Simulation summary

Sc$_5$AsTe$_5$ [C2/m] was studied in DFT (LDA), where its calculated energy band gap equals 0.0 eV.